Task: estimate the r2SCAN meta-GGA result for GdPd2Si2 [I4/mmm].
Answer: gadolinium 5d density of states at the Fermi energy per eV per gadolinium atom 0.59, gadolinium 4f density of states at the Fermi energy per eV per gadolinium atom 0.037, palladium 4d density of states at the Fermi energy per eV per palladium atom 0.31 and silicon 3p density of states at the Fermi energy per eV per silicon atom 0.32

Q: What does r2SCAN meta-GGA give for Ta32N3 [P2/m]?
A: The tantalum 5d density of states at the Fermi energy per eV per tantalum atom is 0.81 and the nitrogen 2p density of states at the Fermi energy per eV per nitrogen atom is 0.080.

Q: What does r2SCAN meta-GGA give for InPtLi2 [F-43m, no. 216]?
A: The platinum 5d density of states at the Fermi energy per eV per platinum atom is 0.29, the indium 5s density of states at the Fermi energy per eV per indium atom is 0.070 and the indium 5p density of states at the Fermi energy per eV per indium atom is 0.75.

Task: estimate the r2SCAN meta-GGA result for Ca3Pt3Al [Cmcm].
Answer: calcium 3d density of states at the Fermi energy per eV per calcium atom 0.25, platinum 5d density of states at the Fermi energy per eV per platinum atom 0.19 and aluminum 3p density of states at the Fermi energy per eV per aluminum atom 0.51

Q: What does r2SCAN meta-GGA give for Fe2Ta3 [P4/mmm, no. 123]?
A: The tantalum 5d density of states at the Fermi energy per eV per tantalum atom is 0.59 and the iron 3d density of states at the Fermi energy per eV per iron atom is 0.43.

Task: estimate the r2SCAN meta-GGA result for LaPdZn [P63/mmc].
Answer: lanthanum 5d density of states at the Fermi energy per eV per lanthanum atom 0.98, lanthanum 4f density of states at the Fermi energy per eV per lanthanum atom 0.11, palladium 4d density of states at the Fermi energy per eV per palladium atom 0.13 and zinc 3d density of states at the Fermi energy per eV per zinc atom 0.007

Q: What does r2SCAN meta-GGA give for Zn3PdBa3 [C2/m, no. 12]?
A: The barium 5d density of states at the Fermi energy per eV per barium atom is 0.90, the palladium 4d density of states at the Fermi energy per eV per palladium atom is 0.11 and the zinc 3d density of states at the Fermi energy per eV per zinc atom is 0.005.

Task: estimate the r2SCAN meta-GGA result for HfNi2Ge [P6_3/mmc, no. 194].
Answer: nickel 3d density of states at the Fermi energy per eV per nickel atom 0.77, hafnium 5d density of states at the Fermi energy per eV per hafnium atom 0.81, germanium 4s density of states at the Fermi energy per eV per germanium atom 0.014 and germanium 4p density of states at the Fermi energy per eV per germanium atom 0.46

Task: estimate the r2SCAN meta-GGA result for Mn9W2Hf [R-3m, no. 166].
Answer: hafnium 5d density of states at the Fermi energy per eV per hafnium atom 0.57, tungsten 5d density of states at the Fermi energy per eV per tungsten atom 1.04 and manganese 3d density of states at the Fermi energy per eV per manganese atom 0.77

Q: What does r2SCAN meta-GGA give for InAg2CaS4 [I-42m, no. 121]?
A: The silver 4d density of states at the Fermi energy per eV per silver atom is 0.16, the calcium 3d density of states at the Fermi energy per eV per calcium atom is 0.006, the indium 5s density of states at the Fermi energy per eV per indium atom is 0.007, the indium 5p density of states at the Fermi energy per eV per indium atom is 0.024 and the sulfur 3p density of states at the Fermi energy per eV per sulfur atom is 0.20.

Task: estimate the r²SCAN+rVV10 result for Eu4Cs3Cl12 [Im-3, no. 204].
Answer: europium 5d density of states at the Fermi energy per eV per europium atom 0.009, europium 4f density of states at the Fermi energy per eV per europium atom 4.11 and chlorine 3p density of states at the Fermi energy per eV per chlorine atom 0.032

Task: estimate the r2SCAN meta-GGA result for Bi2WHf6 [P-62m, no. 189].
Answer: hafnium 5d density of states at the Fermi energy per eV per hafnium atom 0.67, tungsten 5d density of states at the Fermi energy per eV per tungsten atom 0.51, bismuth 6s density of states at the Fermi energy per eV per bismuth atom 0.004 and bismuth 6p density of states at the Fermi energy per eV per bismuth atom 0.074

Q: What does r2SCAN meta-GGA give for Ru2La2B2C [C2/m, no. 12]?
A: The lanthanum 5d density of states at the Fermi energy per eV per lanthanum atom is 0.61, the lanthanum 4f density of states at the Fermi energy per eV per lanthanum atom is 0.069, the ruthenium 4d density of states at the Fermi energy per eV per ruthenium atom is 0.49, the boron 2p density of states at the Fermi energy per eV per boron atom is 0.23 and the carbon 2p density of states at the Fermi energy per eV per carbon atom is 0.15.

Q: What does r2SCAN meta-GGA give for Ga [Cmcm, no. 63]?
A: The gallium 4s density of states at the Fermi energy per eV per gallium atom is 0.079 and the gallium 4p density of states at the Fermi energy per eV per gallium atom is 0.22.

Task: estimate the r2SCAN meta-GGA result for PdCa2Ge3 [P6/mmm, no. 191].
Answer: calcium 3d density of states at the Fermi energy per eV per calcium atom 0.16, palladium 4d density of states at the Fermi energy per eV per palladium atom 0.12, germanium 4s density of states at the Fermi energy per eV per germanium atom 0.006 and germanium 4p density of states at the Fermi energy per eV per germanium atom 0.24

Q: What does r2SCAN meta-GGA give for Zr3Sc2MgN6 [C2/m, no. 12]?
A: The scandium 3d density of states at the Fermi energy per eV per scandium atom is 0.32, the zirconium 4d density of states at the Fermi energy per eV per zirconium atom is 0.41 and the nitrogen 2p density of states at the Fermi energy per eV per nitrogen atom is 0.078.